Calculated properties

amorphous In-Ga-Zn oxide (In:Ga:Zn = 1:3:6), O atom (bonded to 2 Ga and 1 Zn; 2.98 Å from the defect) at an O vacancy (charge 0; the missing O was bonded to 1 Ga and 3 Zn; nearest metals Zn at 1.5 Å, Ga at 1.5 Å, Zn at 2.0 Å, Zn at 2.3 Å and Zn at 3.4 Å); r2SCAN meta-GGA (remark: not checked against measurements; a learned potential made the glass; with the core hole its sign may differ); initial-state chemical shift of the O 1s binding energy from its mean in the defect-free film 0.14 eV; O 1s binding energy shift in the initial-state approximation, relative to the same atom without the defect -0.15 eV
amorphous In-Zn-O with In:Zn = 1:1, O atom (bonded to 4 Zn; 2.82 Å from the defect) at an O vacancy (charge 0; the missing O was bonded to 1 In and 3 Zn; nearest metals Zn at 1.5 Å, Zn at 1.7 Å, Zn at 1.7 Å, Zn at 2.7 Å and In at 3.0 Å); r2SCAN meta-GGA (remark: not checked against measurements; a learned potential made the glass; it may ionize in a larger cell; includes a lasting rearrangement of the glass; with the core hole its sign may differ); initial-state chemical shift of the O 1s binding energy from its mean in the defect-free film 0.14 eV; O 1s binding energy shift in the initial-state approximation, relative to the same atom without the defect 0.13 eV
InGaZnO4 in a low-density amorphous state at 5.24 g/cm³, O atom (bonded to 1 Ga and 2 Zn; 3.46 Å from the defect) at interstitial H (charge +1; as a hydroxyl; nearest metals Ga at 2.4 Å, Zn at 2.5 Å, Ga at 2.7 Å, Ga at 3.4 Å and Zn at 3.5 Å); r2SCAN meta-GGA (remark: not checked against measurements; a learned potential made the glass; without the cell's charged background, about 0.2 eV higher per unit of positive charge; with the core hole its sign may differ); initial-state chemical shift of the O 1s binding energy from its mean in the defect-free film -0.01 eV; O 1s binding energy shift in the initial-state approximation, relative to the same atom without the defect 0.00 eV
amorphous In-Ga-Zn oxide (In:Ga:Zn = 2:2:1), O atom (bonded to 2 In, 1 Ga and 1 Zn; 3.22 Å from the defect) at interstitial H (charge -1; as a hydroxyl; nearest metals Ga at 2.4 Å, In at 2.4 Å, Zn at 2.5 Å, Zn at 2.7 Å and In at 3.1 Å); r2SCAN meta-GGA (remark: not checked against measurements; a learned potential made the glass; metals trap two of the electrons, and in HSE06 such forms are almost never as stable as charge +1; includes a lasting rearrangement of the glass; without the cell's charged background, about 0.2 eV higher per unit of positive charge; with the core hole its sign may differ); initial-state chemical shift of the O 1s binding energy from its mean in the defect-free film -0.18 eV; O 1s binding energy shift in the initial-state approximation, relative to the same atom without the defect -0.05 eV
amorphous InGaZnO_x (In/Ga/Zn molar ratio 1/3/2), O atom (neighbours Ga at 1.93 Å (which has 4 O), Ga at 1.96 Å (4 O), Ga at 1.99 Å (4 O), In at 2.44 Å (4 O); 2.37 Å from the defect) at an O vacancy holding two H (charge 0; as two H on metals; the missing O was bonded to 2 In and 1 Ga; nearest metals In at 1.8 Å, Ga at 1.8 Å, In at 2.3 Å, Ga at 3.1 Å and Ga at 3.2 Å); r2SCAN meta-GGA (remark: not checked against measurements; a learned potential made the glass; with the core hole its sign may differ); initial-state chemical shift of the O 1s binding energy from its mean in the defect-free film 0.61 eV; O 1s binding energy shift in the initial-state approximation, relative to the same atom without the defect 0.51 eV
amorphous InGaZnO_x (In/Ga/Zn molar ratio 5/1/3), O atom (bonded to 3 In and 1 Zn; 3.53 Å from the defect) at an O vacancy (charge +2; the missing O was bonded to 2 In and 1 Zn; nearest metals Zn at 2.2 Å, In at 2.3 Å, In at 2.7 Å, Zn at 3.2 Å and In at 3.3 Å); r2SCAN meta-GGA (remark: not checked against measurements; a learned potential made the glass; without the cell's charged background, about 0.2 eV higher per unit of positive charge; with the core hole its sign may differ); initial-state chemical shift of the O 1s binding energy from its mean in the defect-free film -0.07 eV; O 1s binding energy shift in the initial-state approximation, relative to the same atom without the defect -0.17 eV
amorphous Ga-Zn-O with Ga:Zn = 1:2, O atom (bonded to 1 Ga and 2 Zn; 3.43 Å from the defect) at an O vacancy holding two H (charge +2; as one H on metal and a hydroxyl; the missing O was bonded to 1 Ga and 3 Zn; nearest metals Ga at 1.9 Å, Zn at 1.9 Å, Zn at 2.1 Å, Zn at 2.8 Å and Zn at 3.3 Å); r2SCAN meta-GGA (remark: not checked against measurements; a learned potential made the glass; without the cell's charged background, about 0.2 eV higher per unit of positive charge; with the core hole its sign may differ); initial-state chemical shift of the O 1s binding energy from its mean in the defect-free film -0.15 eV; O 1s binding energy shift in the initial-state approximation, relative to the same atom without the defect 0.35 eV
amorphous InGaZnO_x (In/Ga/Zn molar ratio 10/1/1), O atom (bonded to 4 In; 3.11 Å from the defect) at an O vacancy holding two H (charge +2; as one H on metal and a hydroxyl; the missing O was bonded to 3 In; nearest metals In at 1.8 Å, In at 2.3 Å, In at 2.3 Å, In at 3.2 Å and In at 3.6 Å); r2SCAN meta-GGA (remark: not checked against measurements; a learned potential made the glass; without the cell's charged background, about 0.2 eV higher per unit of positive charge; with the core hole its sign may differ); initial-state chemical shift of the O 1s binding energy from its mean in the defect-free film 0.31 eV; O 1s binding energy shift in the initial-state approximation, relative to the same atom without the defect 0.25 eV
amorphous InGaZnO_x (In/Ga/Zn molar ratio 1/1/4), O atom (bonded to 3 Zn; 2.98 Å from the defect) at an O vacancy holding one H (charge -1; as H on metal; the missing O was bonded to 4 Zn; nearest metals Zn at 1.1 Å, Zn at 1.6 Å, Zn at 2.2 Å, Zn at 3.2 Å and Zn at 3.3 Å); r2SCAN meta-GGA (remark: not checked against measurements; a learned potential made the glass; metals trap two of the electrons, and in HSE06 such forms are almost never as stable as charge +1; includes a lasting rearrangement of the glass; without the cell's charged background, about 0.2 eV higher per unit of positive charge; with the core hole its sign may differ); initial-state chemical shift of the O 1s binding energy from its mean in the defect-free film -0.51 eV; O 1s binding energy shift in the initial-state approximation, relative to the same atom without the defect -0.04 eV
amorphous InGaZnO_x (In/Ga/Zn molar ratio 4/1/1), O atom (bonded to 3 In and 1 Ga; 2.90 Å from the defect) at interstitial H (charge -1; as H on metal; nearest metals In at 1.9 Å, In at 2.2 Å, In at 2.5 Å, In at 2.6 Å and Zn at 3.2 Å); r2SCAN meta-GGA (remark: not checked against measurements; a learned potential made the glass; usually not the lowest form at this charge; includes a lasting rearrangement of the glass; without the cell's charged background, about 0.2 eV higher per unit of positive charge; with the core hole its sign may differ); initial-state chemical shift of the O 1s binding energy from its mean in the defect-free film 0.14 eV; O 1s binding energy shift in the initial-state approximation, relative to the same atom without the defect 0.00 eV
amorphous InGaZnO_x (In/Ga/Zn molar ratio 3/1/1), O atom (bonded to 3 In; 2.90 Å from the defect) at an O vacancy (charge 0; the missing O was bonded to 2 In, 1 Ga and 1 Zn; nearest metals In at 1.4 Å, Ga at 1.7 Å, Zn at 2.5 Å, In at 2.5 Å and In at 3.7 Å); r2SCAN meta-GGA (remark: not checked against measurements; a learned potential made the glass; with the core hole its sign may differ); initial-state chemical shift of the O 1s binding energy from its mean in the defect-free film -0.12 eV; O 1s binding energy shift in the initial-state approximation, relative to the same atom without the defect 0.12 eV
amorphous Ga-Zn-O with Ga:Zn = 5:1, O atom (bonded to 3 Ga; 3.29 Å from the defect) at an O vacancy (charge 0; the missing O was bonded to 3 Ga; nearest metals Ga at 1.6 Å, Ga at 1.6 Å, Ga at 2.3 Å, Ga at 3.3 Å and Ga at 3.7 Å); r2SCAN meta-GGA (remark: not checked against measurements; a learned potential made the glass; with the core hole its sign may differ); initial-state chemical shift of the O 1s binding energy from its mean in the defect-free film 0.28 eV; O 1s binding energy shift in the initial-state approximation, relative to the same atom without the defect -0.28 eV
amorphous InGaZnO_x (In/Ga/Zn molar ratio 4/2/3), O atom (neighbours Ga at 1.84 Å (which has 4 O), Ga at 1.84 Å (4 O), In at 2.20 Å (6 O)), quenched sample no. 3, free of defects; r2SCAN meta-GGA (remark: not checked against measurements; a learned potential made the glass); initial-state chemical shift of the O 1s binding energy from its mean in the defect-free film 0.20 eV
amorphous In-Ga-O with In:Ga = 3:1, O atom (bonded to 3 In and 1 Ga; 2.72 Å from the defect) at an O vacancy holding one H (charge -1; as H on metal; the missing O was bonded to 3 In and 1 Ga; nearest metals In at 2.0 Å, Ga at 2.1 Å, In at 2.5 Å, In at 3.3 Å and In at 3.6 Å); r2SCAN meta-GGA (remark: not checked against measurements; a learned potential made the glass; it may ionize in a larger cell; metals trap two of the electrons, and in HSE06 such forms are almost never as stable as charge +1; includes a lasting rearrangement of the glass; without the cell's charged background, about 0.2 eV higher per unit of positive charge; with the core hole its sign may differ); initial-state chemical shift of the O 1s binding energy from its mean in the defect-free film 0.01 eV; O 1s binding energy shift in the initial-state approximation, relative to the same atom without the defect -0.19 eV
amorphous InGaZnO_x (In/Ga/Zn molar ratio 2/1/1), O atom (bonded to 1 Ga and 2 Zn; 3.38 Å from the defect) at an O vacancy holding two H (charge 0; as two H on metals; the missing O was bonded to 2 Ga and 1 Zn; nearest metals Ga at 1.9 Å, Zn at 1.9 Å, Ga at 2.2 Å, Ga at 2.8 Å and In at 3.6 Å); r2SCAN meta-GGA (remark: not checked against measurements; a learned potential made the glass; includes a lasting rearrangement of the glass; with the core hole its sign may differ); initial-state chemical shift of the O 1s binding energy from its mean in the defect-free film -0.22 eV; O 1s binding energy shift in the initial-state approximation, relative to the same atom without the defect 0.31 eV
amorphous InGaZnO_x (In/Ga/Zn molar ratio 5/1/6), O atom (bonded to 3 In and 1 Zn; 3.00 Å from the defect) at an O vacancy holding one H (charge -1; as H on metal; the missing O was bonded to 2 In and 2 Zn; nearest metals In at 1.6 Å, In at 1.9 Å, In at 2.5 Å, Zn at 2.5 Å and Zn at 2.8 Å); r2SCAN meta-GGA (remark: not checked against measurements; a learned potential made the glass; it may ionize in a larger cell; metals trap two of the electrons, and in HSE06 such forms are almost never as stable as charge +1; includes a lasting rearrangement of the glass; without the cell's charged background, about 0.2 eV higher per unit of positive charge; with the core hole its sign may differ); initial-state chemical shift of the O 1s binding energy from its mean in the defect-free film 0.44 eV; O 1s binding energy shift in the initial-state approximation, relative to the same atom without the defect 0.04 eV